DFT results

Calculations on Al on Si's site at the C core of the basal 30° Shockley partial in SiC (space group P63mc) (4H polytype, Burgers vector 1/3⟨1-100⟩, line along ⟨11-20⟩, glide plane (0001), core structure: glide set, with its core atoms paired along the line, one defect per 12.3 Å of line) with dielectric-dependent r2SCAN hybrid on r2SCAN geometries (remark: the same calculation in r2SCAN missed its lab check in Si) yield a dislocation binding energy of the defect with charge -1, positive if attractive of 0.39 eV.

With HSE06 on r2SCAN geometries, we obtain for Ni interstitial at the 90° Shockley partial dislocation in silicon (space group Fd-3m) (Burgers vector 1/6⟨112⟩, line along ⟨110⟩, glide plane (111), core structure: glide set, with the double-period reconstruction, one defect per 15.4 Å of line) (remark: the same calculation in r2SCAN missed its lab check) a dislocation binding energy of the defect with charge 0, positive if attractive of 0.58 eV.

With r²SCAN, we obtain for Be_Ga at the Ga core of the 30° Shockley partial dislocation in gallium arsenide (space group F-43m) (Burgers vector 1/6⟨112⟩, line along ⟨110⟩, glide plane (111), core structure: glide set, with its core atoms paired along the line, one defect per 16.0 Å of line) (remark: this method missed its lab check in Si; includes the potential of a charged line, which depends on the cell) an Eb to the dislocation (Eb > 0 attractive), EF − E_VBM = 0.18 eV of 0.74 eV and an Eb to the dislocation (Eb > 0 attractive), EF − E_VBM = 0.88 eV of -0.10 eV.

Calculations on Fe on Ga's site at the threading screw (c-type) dislocation in GaN (space group P63mc) (Burgers vector [0001], line along [0001], lowest core structure found, one defect per 10.4 Å of line) with dielectric-dependent r2SCAN hybrid on r2SCAN geometries (remark: the same calculation in r2SCAN missed its lab check in Si) yield a dislocation binding energy with the Fermi level at the middle of the band gap, positive if attractive, defect charge 0 in the bulk and +1 at the dislocation core of 0.94 eV.